At the r2SCAN+U level, BaSr2Y2Cu2PtO10 (space group C2/m) shows a formation energy of -2.47 eV/atom.
At the DFT-r2SCAN level, LaAgO2 (space group #166) shows a formation energy of -2.37 eV/atom.